DFT results

Q: What does r²SCAN+rVV10 give for Rb2Zn10P3I13 (Cm, #8)?
A: The net magnetic moment μ is 0.00 Bohr magnetons per atom.

Q: What does PBEsol, fully quasi-harmonic give for YCuSi (P63/mmc, #194)?
A: The average linear CTE at 300 K from full quasi-harmonic PBEsol calculations is 9.2 ppm/K.

Q: What does r2SCAN give for SrLaPt2Sb2 (P63/mmc, #194)?
A: The volume per atom is 26.5 Å^3/atom.

Q: What does a learned potential, at 300 K with vibrations, on a structure that the potential relaxed and DFT didn't give for Na2Sr2PbO5 (C2, #5)?
A: The finite-temperature volume V at 300 K (MLIP, vibrations included) is 15.07 Å^3/atom.

Q: What does r²SCAN+D4 give for GaTeI (Pnnm, #58)?
A: The principal EFG component Vzz at I is 63.38 10²¹ V/m², the iodine quadrupole asymmetry parameter is 0.08 and the highest ¹²⁷I NQR frequency is 315.9 MHz.

Task: estimate the r2SCAN result for delafossite CuGaO2 (R-3m).
Answer: maximum eigenvalue of the hole effective-mass tensor 4.573 mₑ and energy separation to the next band at the valence band maximum 1.00 eV

Task: estimate the HSE06 result for CuZnTeI (I212121).
Answer: calculated smallest direct gap 2.14 eV, mass per unit volume 5.47 g/cm³ and ΔE vs. competing phases 42 meV/atom

Task: estimate the Boltzmann equation in PET-OMat, on a structure that the potential relaxed and DFT didn't result for Sm2VPO8 (Pc, #7) (temperature: 300).
Answer: relative weight of the Wigner coherence term in κ_lat at 300 K (BTE with an ML interatomic potential) 25 %, MLIP-BTE ratio of four-phonon to total scattering for heat-conducting modes at T = 300 K 8 %, phonon mean free path at which the normalized cumulative κL reaches 0.5 (BTE with an MLFF, T = 300 K) 11.2 nm, lattice thermal conductivity along the a axis at 300 K from the Boltzmann transport equation with a machine learning interatomic potential 1.56 W/m-K, lattice contribution to the thermal conductivity along b at 300 K (Boltzmann transport, ML interatomic potential) 1.53 W/m-K and c-axis phonon thermal conductivity κph at T = 300 K (Boltzmann transport equation, MLFF) 1.65 W/m-K

Task: estimate the r2SCAN result for Ba4HgGa (P4/mmm).
Answer: ΔHf -0.38 eV atom⁻¹

Q: What does r²SCAN, from the optical spectrum give for LiSb2 (P4/mmm, #123)?
A: The free-carrier plasma frequency ωp is 9.48 eV.

Q: What does r²SCAN+rVV10 give for SnO (Cmce, #64)?
A: The maximum eigenvalue of the hole effective-mass tensor is 4.93 mₑ, the energy separation to the next band at the valence band maximum is 1.71 eV, the closest approach in energy of the next band to the lowest conduction band in the vicinity of the CBM is 0.78 eV, the minimum splitting between the top two valence bands near the VBM is 1.24 eV, the splitting between the spin-up and spin-down conduction band minima is 0.00 eV and the energy separation between the VBM and the opposite-spin valence band edge is 0.00 eV.

Task: estimate the PBE result for NaAgTe (Pnma, #62).
Answer: ΔHf -0.55 eV atom⁻¹

Q: What does r2SCAN give for AcPdH3 (Pm-3m, #221)?
A: The mass per unit volume is 9.09 g/cm³, the atomization energy per atom is 3.44 eV atom⁻¹ and the N(EF) is 0.18 per eV per atom.

Task: estimate the r2SCAN result for LiSi6As3 (Cmc21, #36).
Answer: volume per atom 20.9 Å^3/atom

Task: estimate the a calculation of effective masses (r²SCAN on HSE06+D3's structure, without spin-orbit coupling) result for Mg2P2Se6 (R-3) (remark: or more).
Answer: maximum eigenvalue of the hole effective-mass tensor 50 mₑ

Q: What does r²SCAN, from the optical spectrum give for CsBaSn4 (F-43m)?
A: The free-carrier plasma frequency ωp is 5.82 eV.